Formula & Symmetry & System & Functional & Remark & Result \\
\hline
KMoS2 & P-1 & - & DFT-HSE06 & - & calculated bandgap 1.32 eV \\
Na3Y2GaO6 & C2/m & - & DFT-r2SCAN & - & total magnetic moment per atom 0.00 μB per atom \\
NdPdAg4As2 & P2_1/m & - & DFT-r2SCAN & - & formation energy per atom -0.49 eV per atom \\
CuOsO3 & R-3 & - & DFT-r2SCAN & - & total magnetic moment per atom 0.00 μB per atom \\
KErTe2 & R-3m & - & r²SCAN+rVV10 & 4f moments left out & total magnetic moment per atom 0.00 μB per atom \\
NbC2 & P6/mmm & - & DFT-PBE & - & mass density 3.53 g cm⁻³; formation energy with respect to competing phases 1189 meV per atom; energy of cohesion 6.76 eV per atom; DOS(E_F) 0.39 per eV per atom \\
Ta2ReOs & Fm-3m & - & DFT-PBE & - & modulus of rigidity 124.8 GPa; Young's modulus E 327 GPa \\
Fe2RhSi & P4/nmm & - & DFT-r2SCAN & - & maximum local magnetic moment 2.95 μB; volume magnetization μ_0M 1.25 T; magnitude of the spin polarisation of the Fermi-level density of states 43 %; energy of the lowest non-ferromagnetic order relative to the ferromagnetic state 55 meV per magnetic atom \\
Yb2Ga3Pb3 & Pmmm & - & DFT-r2SCAN & - & mass density 10.24 g cm⁻³; formation energy with respect to competing phases 127 meV per atom; energy of cohesion 2.98 eV per atom; DOS(E_F) 0.49 per eV per atom \\
rock-salt NaCl & Fm-3m & Cl vacancy & r²SCAN+rVV10, against HSE06's band edges & - & position of the defect's donor level below E_CBM 1.75 eV; defect acceptor level above the valence band edge 6.25 eV; trap depth of the deepest defect level, relative to the nearest band edge 1.75 eV \\
Cs12Ag6F19 & P1 & - & DFT-r2SCAN & - & average volume per atom 23.1 Å3/atom \\
La2ZrAl3 & P6_3/mmc & - & DFT-r2SCAN & - & total magnetic moment per atom 0.00 μB per atom \\